formula & system & theory & remark & result \\
\hline
silver & substitutional Co atom & r2SCAN meta-GGA & the same calculation in PBEsol missed its lab check & isotropic principal value of the elastic dipole (positive if it expands the crystal) -2.9 eV \\
Al-substituted wurtzite Zn0.67Mg0.33O (cation-site fraction 4.17%) with compensating cation vacancies (cation-site fraction 2.08%) & fully relaxed Zn29Mg16Al2O48 supercell, one special quasi-random structure & r²SCAN+rVV10 & - & effective coordination number of O 3.9; mean bond length of O 1.953 Å \\
otherwise H-terminated Si(110) & reaction Si2H6(g) → SiH3* + SiH3* (dissociative adsorption) at two bonded surface atoms (bare Si and bare Si), 1.25 nm² simulation cell & r²SCAN+rVV10 & - & zero-point correction to the activation barrier (from the adsorbed state) -0.06 eV; zero-point correction to the transition-state energy (relative to the separated reactants) -0.03 eV; zero-point correction to the adsorption energy before reaction 0.03 eV; zero-point correction to the reaction energy (from the separated reactants to the product) 0.08 eV \\
gaseous VOBr2 & name: dibromooxovanadium & binary-encounter-Bethe (BEB) theory on Hartree-Fock orbitals with an ωB97M-V threshold & not checked against measurements; its ionization threshold is unsure; Hartree-Fock's electronic state may differ from DFT's & total electron-impact ionization cross section at 100 eV 11.1 Å²; total electron-impact ionization cross section at 200 eV 8.81 Å²; total electron-impact ionization cross section at 500 eV 5.20 Å²; total electron-impact ionization cross section at 1000 eV 3.17 Å² \\
4H-silicon carbide & complex formed by Be at the Si position and the O interstitial, 4H polytype, charge -2, Cs symmetry, local vibrational mode: the 5th highest of 5, in a phonon gap & r2SCAN meta-GGA & its lab check passed, but had no case like this & harmonic wavenumber 671 cm-1 \\
intermediate in the gas-phase formation of RuH2Cl2(CO)2 from RuCl2(CO)2 and H2 via oxidative addition & spin multiplicity 1, containing both the breaking and the forming bonds & ωB97X-D3(BJ) & - & entropy at 298 K and 1 bar relative to the separated reactants -112.0 J/(mol K); total Hirshfeld charge on the first reactant's atoms -0.11 e \\
cassiterite (tin dioxide) & H at the O position, net charge +1 e & r2SCAN meta-GGA & rough, as a distortion around the defect is nearly unstable & stretching force constant between H and Sn (the 2 nearest Sn) -0.7 eV/Å²; stretching force constant between H and Sn (the 3rd nearest Sn) -0.9 eV/Å²; stretching force constant between H and O (the nearest O) 2.4 eV/Å² \\
amorphous In2O3 & O atom (bonded to 4 In; 3.01 Å from the defect) at an O vacancy holding one H (charge -1; as H on metal; the missing O was bonded to 3 In; nearest metals In at 2.1 Å, In at 2.4 Å, In at 2.5 Å, In at 3.2 Å and In at 3.6 Å) & r2SCAN meta-GGA & not checked against measurements; a learned potential made the glass; it may ionize in a larger cell; metals trap two of the electrons, and in HSE06 such forms are almost never as stable as charge +1; includes a lasting rearrangement of the glass; without the cell's charged background, about 0.2 eV higher per unit of positive charge; with the core hole its sign may differ & initial-state O 1s binding-energy shift (relative to its element's mean in the defect-free film) 0.30 eV; initial-state O 1s binding-energy shift (relative to the same atom without the defect) -0.27 eV \\